Simulation summary

| Compound | Case | Functional | Remark | r(O-Ti) at the TS, bond formed [Å] | r(H-O) at the TS, bond formed [Å] | Hydrogen-oxygen distance in the transition-state geometry, for the bond that breaks [Å] | ω_imag at the TS, lower bound on its absolute value [cm^-1] |
|---|---|---|---|---|---|---|---|
| clean TiO2(110) (rutile) | ligand transfer O* + Htfac → O-H* + tfac* (tfac = trifluoroacetylacetonate), which hands tfac to a top Ti atom (originally bonded to 5 O), simulation cell with a 1.15 nm² cross-section parallel to the surface | r2SCAN+rVV10 | sensitive to the slab's thickness | 2.34 | 1.91 | 0.99 | 47 |